Computed values

Within r2SCAN, ordered Zn0.5Cd0.5S (space group Pmmn) (4 + 4 superlattice) is found to have an average distance d_avg from Zn to the 6 nearest atoms of 2.575 Å.